{"compound": "AlB2-type HfB2", "space_group": "P6/mmm", "method": "MACE-MPA-0 (machine-learned potential)", "remark": "without LO-TO splitting", "highest optical phonon frequency at Γ [1/cm]": 720}